Calculated properties

At the r²SCAN level, Pd substituting for Ni in TaNi4Cu (F-43m) (1 in 16) shows a substitution energy of 0.53 eV. According to LDA, substitutional Ga on the Si site (Ga_Si) (site 3 of 5) in Si5C (P2/m) (1 of 20 replaced) (remark: doubtful: it includes the strain energy of another functional's geometry) has a substitution energy of 0.48 eV.